DFT results

tetragonal Rh₃Pt (space group No. 139) / RPA@r²SCAN / ΔH_f -0.03 eV atom⁻¹
VGeBi (space group I4mm) / N12 / density of electronic states g(E) within roughly 0.2 eV on either side of the Fermi level 0.861 states/eV per atom / average Fermi velocity 3.595 10⁵ m/s / Voigt–Reuss–Hill shear modulus 50.03 GPa / VRH Young's modulus 126.6 GPa / elastic modulus C11 178.1 GPa / elastic modulus C12 94.39 GPa
hexagonal BaCuGa (space group No. 187) / HISS / density of electronic states g(E) within roughly 0.2 eV on either side of the Fermi level 0.643 states/eV per atom / average Fermi velocity 5.529 10⁵ m/s
monoclinic PbCdSn₂Se₄ (space group No. 12) / vdW-DF3-opt2 (remark: doubtful: it includes the strain energy of another functional's geometry) / ΔH_f -0.48 eV atom⁻¹
monoclinic Be₂Cd₂Se₃Te (space group No. 6) / PBEsol / transverse wave speed c_T in a polycrystalline solid 2.031 km/s / θ_D^el 236.6 K
monoclinic W₂OF₈ (space group No. 12), +1.2% biaxial strain in the (001) plane / r²SCAN / calculated band gap 0.19 eV
trigonal MgScHf (space group No. 156) / optPBE-vdW / volume per atom 23.2 Å³ per atom
monoclinic Mn₅Al₂ (space group No. 12), at 6 GPa / CHGNet 0.3.0 (machine-learned potential) (remark: without LO-TO splitting) / highest phonon wavenumber at q = 0 (without LO–TO splitting) 387 cm⁻¹
rhombohedral ordered InSe₀.₇₅S₀.₂₅ (space group No. 160), at 1.5 GPa / PET-MAD-S 1.6+D3(BJ) (machine-learned potential) (remark: without LO-TO splitting) / highest phonon wavenumber at q = 0 (without LO–TO splitting) 284 cm⁻¹
LuB2C2 (space group I4/mcm) / PBEsol / ΔH_f -0.43 eV atom⁻¹
hexagonal erbium disilicide (ErSi₂) (space group No. 191) / HSE06 (remark: not the ground state) / calculated band gap 0.00 eV
trigonal In₂ZrF₆ (space group No. 164) / LDA / elastic modulus C11 17.53 GPa / elastic modulus C12 36.01 GPa / elastic modulus C13 8.50 GPa / elastic modulus C33 15.45 GPa / elastic modulus C44 23.24 GPa